DFT results

A neutral S-on-W antisite (site 2 of 3) in W3MoS8 (Pmm2) (24-atom cell, from the pure elements) was studied in PBE+D3(BJ), where its formation enthalpy equals 5.72 eV. A tellurium substitutional on sulfur (site 1 of 2) in ordered GaSe0.5S0.5 (P3m1, no. 156) (1-in-8 replacement) was studied in DFT-LDA (remark: doubtful: it includes the strain energy of another functional's geometry), where its energy of substitution equals 0.98 eV. A manganese substitutional on scandium in BiScO3 (R3c, no. 161) (1-in-6 replacement) was studied in r2SCAN+rVV10, where its net spin magnetisation per cell equals 4 μ_B and its maximum local spin moment equals 3.280 μ_B. Within PBE0@PBE, a sheet of BiSbTe3 (R3m, no. 160) (number of layers: 1) (remark: doubtful) is found to have an E_vac − E_VBM of 5.56 eV. Within HSE06@PBE, the (010) Ga2AlPAs2 surface (Imm2, no. 44) (slab thickness = 11.9 Å) is found to have an E_vac − E_VBM of 5.53 eV. Within DFT (PBE), the (11-20) ordered GaP0.5As0.5 surface (P3m1, no. 156) (slab thickness = 3.9 Å) (remark: doubtful: it includes the strain energy of another functional's geometry) is found to have a surface energy σ of 0.47 J/m2. Within PET-MAD-S 1.6 (machine-learned potential), W substituting for Bi in Li2NbBiO6 (R3) (1 in 4) is found to have an energy of substitution of -6.72 eV. Within r2SCAN meta-GGA, a niobium substitutional on hafnium in rock-salt HfN (Fm-3m, no. 225) (1-in-27 replacement) is found to have a density of states N(E) averaged over approximately EF ± 0.4 eV of 0.287 states/eV per atom.